Crystal  Case  Functional  Result
gaseous IrCp(CO)(PMe3)  name: carbonyl(cyclopentadienyl)(trimethylphosphine)iridium  ωB97M-V//ωB97X-D3(BJ)  C 2p share of the orbital emptied by vertical ionization 48 %; Ir 5d share of the orbital emptied by vertical ionization 37 %; O 2p share of the orbital emptied by vertical ionization 8 %; share of the orbital emptied by vertical ionization that lies outside the free atoms' occupied shells 5 %; root-mean-square radius of the orbital emptied by vertical ionization 2.1 Å
gaseous AlH2(nPr)  name: dihydrido(propyl)aluminium  ωB97M-V//ωB97X-D3(BJ)  C 2p share of the orbital emptied by vertical ionization 56 %; H 1s share of the orbital emptied by vertical ionization 27 %; Al 3p share of the orbital emptied by vertical ionization 13 %; root-mean-square radius of the orbital emptied by vertical ionization 1.8 Å